We ran RPBE//rev-vdW-DF2 on the elementary step MoOBr3* → MoOBr2* + Br* on C-covered Mo(110) with 8.9 preadsorbed C atoms per nm² (1.12 nm² of surface per periodic cell) (remark: the layer has a lower arrangement that the search missed; the surface itself rearranges; may include a further rebuilding of the surface; the clean surface was searched harder than the layer) and found that its coverage-induced shift of the transition-state energy from its clean-surface value, both relative to the gas phase is 0.26 eV.
When H2(ads) → 2 H(ads) on acac-covered Ru(0001) (2.5 ligands nm⁻²) (1.59 nm² cell, acac: acetylacetonate) is calculated with optB88-vdW//rev-vdW-DF2 (remark: the same calculation in rev-vdW-DF2 missed its lab check on clean surfaces' barriers; the clean surface's cell may differ in width), the coverage-induced shift of the transition-state energy from its clean-surface value, both relative to the gas phase is -0.04 eV.